Computed values

Ca4GeP4 (P42/nmc), Ca-on-Ge antisite defect (CaGe), at the defect's most favorable μ limit / r2SCAN with HSE06 band edges (remark: further charges may be stable) / formation energy with Fermi level at valence band top (charge +2): 2.66 eV / formation energy with Fermi level at valence band top (charge +1): 3.04 eV / formation energy with Fermi level at valence band top (charge 0): 3.27 eV / formation energy with Fermi level at valence band top (charge -1): 3.92 eV / formation energy with Fermi level at valence band top (charge -2): 4.11 eV
α-quartz silicon dioxide (P3221), K interstitial (K_i) / r²SCAN (remark: the host may rearrange around K_i(-1)) / metastable transition level above valence band (0/-1): 4.91 eV
RuV2Ti2 (I4/mmm), (101) surface plane, top layer half a layer of Ru, then V / r²SCAN / outer atoms move out from slab middle (Ru): -0.29 Å
Ho3TbS6 (P21/m), F atom occupying a S lattice site (FS), 2e site at (0.81, 0.25, 0.25), most favorable growth conditions for the defect / r2SCAN with HSE06 band edges / formation energy with Fermi level in mid gap: -0.25 eV
ErNaSe2 (R-3m), (0001) surface plane, top layer half a layer of Na, then Se, from the bulk band edges / r²SCAN (remark: 4f levels left out) / electron affinity: 0.92 eV
NbTa3Li4O12 (R3), Ti atom occupying a Nb lattice site (TiNb) / r2SCAN with HSE06 band edges / unpaired electrons (charge +3): 0.00 / unpaired electrons (charge +2): 1 / unpaired electrons (charge +1): 0.00 / unpaired electrons (charge -1): 0.00
BaYFe2O5 (P4/mmm), (103) surface, ending in O over Fe, O, YO0.5 (out of YO) and O, from the bulk band edges / HSE / electron affinity: 2.93 eV
Heusler GaHfNi2, (111) surface plane, top layer half a layer of Ga, then Ni / r²SCAN / surface energy: 2.09 J/m²
4H-carborundum (P63mc), P–F complex (P_Si–F_i) / HSE / net spin moment (charge +2): 0 μB / net spin moment (charge 0): 0 μB
CuGeAsS (R3m), As-on-S antisite defect (AsS), at the defect's most favorable μ limit / r2SCAN with HSE06 band edges / formation energy with Fermi level in mid gap: 0.81 eV
Zn0.125Mg0.875GeO3 (R-3), random alloy / r²SCAN / volume: 9.7 Å³ per atom
zinc-blende gallium(III) arsenide (F-43m), Sb atom occupying a Ga lattice site (SbGa) / DD-RSH-CAM / transition level above valence band (+2/+1): 0.88 eV / transition level below conduction band (+2/+1): 0.65 eV / transition level above valence band (+1/0): 1.21 eV / transition level below conduction band (+1/0): 0.32 eV
m-hafnium dioxide, S–Zr complex (SO–ZrHf) / HSE / transition level above valence band (+4/+2): 1.42 eV / transition level below conduction band (+4/+2): 4.26 eV / transition level above valence band (+2/0): 2.03 eV / transition level below conduction band (+2/0): 3.66 eV / transition level above valence band (0/-1): 5.29 eV / transition level below conduction band (0/-1): 0.39 eV
CoPdSb2 (P-3m1), (0001) surface, ending in half a plane of Pd over Sb / r²SCAN / work function: 4.13 eV
ZnVFeO4 (Fd-3m), random alloy / r2SCAN+U / mixing energy: 6.5 meV/atom / interaction parameter: 0.091 eV per shared site / net spin moment: 0.00 μB/atom / density: 5.23 g/cm³ / volume above Vegard's law: 0.1 %
BaMg2Sb2 (P-3m1), Ba on Mg's site, in the growth that favours it most / r2SCAN+rVV10 with HSE06 band edges / formation energy with Fermi level in mid gap: 1.62 eV
Ni2LaAsN (Cmcm), neutral La vacancy (VLa), μ_La at the La-rich limit / r²SCAN / formation energy: 5.55 eV
Y4Al2O9 (P21/c), interstitial Y / DD-RSH-CAM / transition level above valence band (0/-1): 6.61 eV / transition level below conduction band (0/-1): 1.09 eV / transition level above valence band (-1/-2): 6.91 eV / transition level below conduction band (-1/-2): 0.79 eV / transition level above valence band (-2/-3): 6.93 eV / transition level below conduction band (-2/-3): 0.77 eV
arsenic(III) selenide (P-1), Se-on-As antisite defect (SeAs), crystallographic site 2i, (x, y, z) = (0.39, 0.69, 0.67) / DD-RSH-CAM / transition level above valence band (+1/0): 0.95 eV / transition level below conduction band (+1/0): 1.19 eV / transition level above valence band (0/-1): 1.10 eV / transition level below conduction band (0/-1): 1.04 eV
MnAu2 (I4/mmm), (110) surface, ending in MnAu2 over MnAu2 / r²SCAN / surface energy: 1.04 J/m²
monoclinic zirconium oxide (P21/c), La atom occupying a Zr lattice site (LaZr) / HSE (remark: the host may rearrange around La_Zr(+1)) / net spin moment (charge +1): 2 μB
2H-tungsten(IV) selenide (P63/mmc), La atom occupying a W lattice site (LaW) / DD-RSH-CAM (remark: further charges may be stable) / zero phonon line (electron capture at charge 0): 1.06 eV / relaxation energy (electron capture at charge 0): 0.11 eV / mean phonon energy (electron capture at charge 0): 19 meV / lower bound on the Huang Rhys factor (electron capture at charge 0): 6.0 / classical barrier to nonradiative capture (electron capture at charge 0): 1.98 eV / emission peak if radiative (electron capture at charge 0): 0.95 eV
rorisite (calcium chloride fluoride), (103) surface plane, top layer CaCl, then F / r²SCAN / filled surface states above valence top: 0.66 eV / empty surface states below conduction bottom: 0.31 eV / tensile surface stress averaged over directions: 0.5 N/m
InZnBa3 (Cmcm) / r2SCAN+rVV10 / exfoliation energy: 37.1 meV/Å² / exfoliation energy: 131 meV/atom / layer states at Fermi level: 0.65 per eV per atom / layer work function: 2.47 eV / layer thickness between outermost nuclei: 7.98 Å
Cu2CdSnTe3S (Cm), F on S's site, in the growth that favours it most / r2SCAN+rVV10 with HSE06 band edges / formation energy with Fermi level at valence band top (charge +1): 1.18 eV / formation energy with Fermi level at valence band top (charge 0): 1.82 eV / formation energy with Fermi level at valence band top (charge -1): 2.07 eV
Al2Ca6O (C2/m), (001) surface plane, top layer Ca, then Al / r²SCAN / outer atoms move out from slab middle (Ca): 0.19 Å
triuranium silicide (I4/mcm), (101) surface plane, top layer U, then USi / r²SCAN / moment within spheres of topmost atoms (U): 2.13 μB
rubidium tetrachlorocobaltate(II) (Pnma), (001) surface plane, top layer Rb, then 2 Cl, pattern: 1 of 2 that end so / r2SCAN+U+rVV10 / calculated gap at face: 3.54 eV
Bi2BaB4O10 (P21/c), Si atom occupying a B lattice site (SiB), 4e Wyckoff site, (x, y, z) = (0.22, 0.58, 0.33) / r2SCAN with HSE06 band edges / transition level above valence band (+1/0): 3.54 eV / transition level below conduction band (+1/0): 1.16 eV
h-ferrosoferric oxide (Cmcm), (001) surface plane, top layer FeO, then O and, on the other side, top layer O, then Fe / r2SCAN+U / mean surface energy: 1.08 J/m² / mean tensile surface stress averaged over directions: -1.6 N/m
rhombohedral lanthanum aluminum oxide (R-3c), Hf–vacancy complex (HfAl–VAl) / r²SCAN (remark: the host may rearrange around Hf_Al–v_Al(+1)) / binding energy (positive if they attract) (Hf_Al(+1) + v_Al(0) → Hf_Al–v_Al(+1)): -0.06 eV
W3Ca2O8 (Cm), (22-3) surface plane, top layer Ca2WO4 (out of W3Ca2O8), then W3Ca2O8 and, on the other side, top layer W2O4 (out of W3Ca2O8), then W3Ca2O8 / r2SCAN+U / mean surface energy: 1.52 J/m² / filled surface states above valence top: 0.40 eV / mean tensile surface stress averaged over directions: -0.5 N/m